Computed values

Calculations on a (010) slab of K2NaAlAs2 in No. 72 (15.1 Å film) with PBE yield an ionisation energy of 2.03 eV.
Calculations on a (100) slab of HfO2 in No. 29 (5.2 Å film) with rSCAN yield an ionisation energy of 7.79 eV.
Calculations on a (100) slab of Mg2SnSiN4 in No. 82 (4.7 Å film) with WC yield an ionisation energy of 4.30 eV.
Calculations on the (010) surface of Zn2SiO4 in Pbam (14.1 Å film) with PBEsol yield an ionisation energy of 5.68 eV.
Calculations on a (100) slab of Sc3Al2N5 in No. 12 (13.9 Å film) with r2SCAN yield an ionisation energy of 4.63 eV.
Calculations on a (11-20) slab of In2NAs in No. 156 (5.8 Å film) with PBEsol yield an ionisation energy of 4.99 eV.
With WC, we obtain for a (010) slab of SnSiO4 in No. 18 (9.8 Å film) an ionisation energy of 6.90 eV.
Calculations on a (11-20) slab of Hf2N2S in No. 194 (5.3 Å film) with revPBE yield an ionisation energy of 5.98 eV.